Calculated properties

Formula  Symmetry  Theory  Result
La2Pt3AgGe4  P-4m2  r2SCAN  interband contribution to ε2 at 0.5 eV 48; interband contribution to ε2 at 0.75 eV 35; interband contribution to ε2 at 1 eV 25; interband contribution to ε2 at 1.25 eV 20; interband contribution to ε2 at 1.5 eV 17; interband contribution to ε2 at 2 eV 12
Ta3Zn3C  Fd-3m  r2SCAN  interband contribution to ε2 at 0.5 eV 70; interband contribution to ε2 at 0.75 eV 42; interband contribution to ε2 at 1 eV 43; interband contribution to ε2 at 1.25 eV 30; interband contribution to ε2 at 1.5 eV 23; interband contribution to ε2 at 2 eV 20
LaCu2AlSi  P4/nmm  r2SCAN  interband contribution to ε2 at 0.5 eV 51; interband contribution to ε2 at 0.75 eV 31; interband contribution to ε2 at 1 eV 21; interband contribution to ε2 at 1.25 eV 16; interband contribution to ε2 at 1.5 eV 12; interband contribution to ε2 at 2 eV 15
La2Ni3Si2  P2_1/c  r2SCAN  interband contribution to ε2 at 3 eV 12; interband contribution to ε2 at 5 eV 7.4
SrMg9In3  C2/m  r2SCAN  interband contribution to ε2 at 3 eV 6.4; interband contribution to ε2 at 5 eV 1.5
Pd3VTe4  P-43m  r2SCAN+rVV10  interband contribution to ε2 at 3 eV 8.9; interband contribution to ε2 at 5 eV 4.1
RuAgAs  P4/nmm  r2SCAN  interband contribution to ε2 at 0.5 eV 15; interband contribution to ε2 at 0.75 eV 12; interband contribution to ε2 at 1 eV 9.5; interband contribution to ε2 at 1.25 eV 9.9; interband contribution to ε2 at 1.5 eV 13; interband contribution to ε2 at 2 eV 31
PtZnGa  P4_2/mmc  r2SCAN  interband contribution to ε2 at 0.5 eV 43; interband contribution to ε2 at 0.75 eV 48; interband contribution to ε2 at 1 eV 49; interband contribution to ε2 at 1.25 eV 33; interband contribution to ε2 at 1.5 eV 21; interband contribution to ε2 at 2 eV 11
Hf2Pt9Sn  P4/mmm  r2SCAN  interband contribution to ε2 at 0.5 eV 11; interband contribution to ε2 at 0.75 eV 14; interband contribution to ε2 at 1 eV 18; interband contribution to ε2 at 1.25 eV 25; interband contribution to ε2 at 1.5 eV 39; interband contribution to ε2 at 2 eV 30
V2ZnGa  P4/mmm  r2SCAN  interband contribution to ε2 at 3 eV 20; interband contribution to ε2 at 5 eV 7.6
CoInSn  F-43m  r2SCAN  interband contribution to ε2 at 3 eV 12; interband contribution to ε2 at 5 eV 11
Pd5AuSe8  F-43m  r2SCAN  interband contribution to ε2 at 0.5 eV 36; interband contribution to ε2 at 0.75 eV 35; interband contribution to ε2 at 1 eV 34; interband contribution to ε2 at 1.25 eV 27; interband contribution to ε2 at 1.5 eV 26; interband contribution to ε2 at 2 eV 19
Ba2ZnIn3Sn4  P-4m2  r2SCAN  interband contribution to ε2 at 3 eV 16; interband contribution to ε2 at 5 eV 4.7
Ni3Te4Se2  C2/m  r2SCAN  interband contribution to ε2 at 3 eV 12; interband contribution to ε2 at 5 eV 4.7
YRuPdGe2  I-4m2  r2SCAN  interband contribution to ε2 at 3 eV 11; interband contribution to ε2 at 5 eV 8.9
Ni8GeAs2  C2/m  r2SCAN  interband contribution to ε2 at 0.5 eV 65; interband contribution to ε2 at 0.75 eV 49; interband contribution to ε2 at 1 eV 36; interband contribution to ε2 at 1.25 eV 33; interband contribution to ε2 at 1.5 eV 26; interband contribution to ε2 at 2 eV 17